Computed values

With r²SCAN with HSE06 band edges, we obtain for CoSi on GaN(0001) (remark: this method failed its lab check) a Schottky barrier Φn of 0.69 eV and a Schottky barrier Φp of 2.47 eV.